Simulation summary

## HfO2 glass, Ru incorporated on the Hf site, avg. over sites
HSE results
remark: this method failed its lab check; a learned potential made the glass
double acceptor level (-2/-1) above Ev: 3.47 eV
double acceptor level (-2/-1) below Ec: 2.14 eV

## amorphous Si60N21B11H8 at 2.279 g/cm³
r2SCAN+rVV10 results
remark: a learned potential made the glass; the alloy has partly unmixed; this method failed its lab check; its conductivities tend to be low
thermal conductivity (Allen-Feldman, 100 K): 0.384 W/mK
thermal conductivity (Allen-Feldman, 150 K): 0.525 W/mK
thermal conductivity (Allen-Feldman, 200 K): 0.611 W/mK
thermal conductivity (Allen-Feldman, 250 K): 0.665 W/mK
thermal conductivity (Allen-Feldman, 400 K): 0.741 W/mK
thermal conductivity (Allen-Feldman, 500 K): 0.763 W/mK